First-principles data

cupric oxide (space group P3221), temperature: 300; HSE (remark: without scattering by spins); HSE06 BTE lattice thermal conductivity κL in the best-conducting direction at room temperature 26.65 W/(m·K); orientation-averaged phonon thermal conductivity at room temperature excluding phonon-isotope scattering (BTE with the HSE06 hybrid functional) 23.63 W/(m·K); a-axis lattice thermal conductivity at room temperature (BTE, HSE06) 26.65 W/(m·K); phononic thermal conductivity κph parallel to the crystallographic b axis at room temperature from the BTE at the HSE06 level 26.65 W/(m·K); κL along c at room temperature (HSE06, phonon BTE) 15.84 W/(m·K) [lab value: CuO (C2/c): thermal conductivity 17.7 W/(m K) (ceramic, 311 K, bulk density 6.76 g/cm3), thermal conductivity 13.5 W/(m K) (298 K)]
yttrium cobalt oxide YCo3O6 (space group C2/m), temperature: 300; HSE; HSE06 BTE lattice thermal conductivity κL in the best-conducting direction at room temperature 49.15 W/(m·K); orientation-averaged phonon thermal conductivity at room temperature excluding phonon-isotope scattering (BTE with the HSE06 hybrid functional) 34.95 W/(m·K); relative weight of the four-phonon channel in the scattering of phonons that carry heat, from HSE06-based Boltzmann transport at room temperature 3.7 %; phonon MFP at 50% of cumulative κL at room temperature from the HSE06 Boltzmann transport equation 39.6 nm; a-axis lattice thermal conductivity at room temperature (BTE, HSE06) 49.13 W/(m·K); phononic thermal conductivity κph parallel to the crystallographic b axis at room temperature from the BTE at the HSE06 level 39.00 W/(m·K)
delafossite CuRhO2 (space group R-3m), temperature: 300; HSE; HSE06 BTE lattice thermal conductivity κL in the best-conducting direction at room temperature 117.57 W/(m·K); orientation-averaged phonon thermal conductivity at room temperature excluding phonon-isotope scattering (BTE with the HSE06 hybrid functional) 116.04 W/(m·K); relative weight of the four-phonon channel in the scattering of phonons that carry heat, from HSE06-based Boltzmann transport at room temperature 12.5 %; phonon MFP at 50% of cumulative κL at room temperature from the HSE06 Boltzmann transport equation 153.6 nm; a-axis lattice thermal conductivity at room temperature (BTE, HSE06) 117.57 W/(m·K); phononic thermal conductivity κph parallel to the crystallographic b axis at room temperature from the BTE at the HSE06 level 117.57 W/(m·K)
barium magnesium tin oxide BaMgSn2O6 (space group C2/m), temperature: 300; HSE; HSE06 BTE lattice thermal conductivity κL in the best-conducting direction at room temperature 5.83 W/(m·K); orientation-averaged phonon thermal conductivity at room temperature excluding phonon-isotope scattering (BTE with the HSE06 hybrid functional) 5.11 W/(m·K); relative weight of the four-phonon channel in the scattering of phonons that carry heat, from HSE06-based Boltzmann transport at room temperature 8.4 %; phonon MFP at 50% of cumulative κL at room temperature from the HSE06 Boltzmann transport equation 16.6 nm; a-axis lattice thermal conductivity at room temperature (BTE, HSE06) 5.70 W/(m·K); phononic thermal conductivity κph parallel to the crystallographic b axis at room temperature from the BTE at the HSE06 level 5.83 W/(m·K)